{"compound": "B diffusion along the coincidence interface of W(001) with TiN(001)", "system": "matched at 8:9 surface cells, rotated by 45°, TiN strained by -0.2% and -0.2%", "method": "GGA-PBEsol", "remark": "the same calculation in r2SCAN missed its lab check; an idealized interface", "segregation energy from its most stable site in bulk W (negative if bound) [eV]": -4.18}